Calculated properties

When ZrGeTe4(010) on an AlGaAs2(100) [zincblende (110)] substrate is calculated with r2SCAN+rVV10 with HSE06 band edges, the Ev(ZrGeTe4) - Ev(AlGaAs2) is 0.373 eV and the Ec(ZrGeTe4) - Ec(AlGaAs2) is -0.739 eV.